Formula  Symmetry  Functional  Remark  Calculated bandgap [eV]
Rb3TaO4  Pnma  r2SCAN  -  4.27
Cs$_3$Cr$_2$SnCl$_9$  C2  r²SCAN+U+rVV10  -  0.72
FeTe$_3$O$_7$Br  P2$_1$/c  r²SCAN+U  -  2.11
Na$_2$PaHfTe$_4$  P2/m  r²SCAN+rVV10  -  0.00
K$_2$ErYTe$_4$  P2/m  HSE06  4f levels left out  1.95
Rb2CdZn2Se4  C2/m  HSE06  -  2.34
AuInO$_2$  P6$_3$/mmc  HSE06  -  1.06
Cr$_5$Ta$_3$N$_4$  P4mm  HSE06  -  0.00
SrNiZn$_2$  R3m  r2SCAN  -  0.00
Pb2BiTaO6  R-3  HSE06  -  2.84
Nd$_2$NiO$_4$  P4$_2$/ncm  r²SCAN+U  4f levels left out  2.56
La$_2$NiScSe$_5$  Cmc2$_1$  HSE06  -  0.17
Cu3FeSe4  P-43m  HSE06  -  0.00
Ba$_2$LaIr$_3$O$_{12}$  R$\bar{3}$m  r2SCAN  -  0.00
Sr$_5$Ag  P4/mmm  r2SCAN  -  0.00
AgCuF$_4$  P2$_1$/c  HSE06  -  2.16
Mg$_6$ZrS$_8$  Fm$\bar{3}$m  HSE06  -  3.00
CuMg30MnO32  P4/mmm  HSE06  -  2.20
Cs$_3$Zn$_2$PaO$_6$  P$\bar{3}$m1  HSE06  -  3.61
Ba$_2$PtO$_3$  Immm  GW (G0W0 from r²SCAN)  -  1.88
ordered WTe$_{0.5}$S$_{1.5}$  P$\bar{6}$m2  HSE06  -  0.25
NdTmS3  P21/m  HSE06  4f levels left out  1.39
ordered Mg$_{0.25}$Cd$_{0.75}$O  Cmmm  HSE06  -  1.33
HfPdAu  I4mm  r2SCAN  -  0.00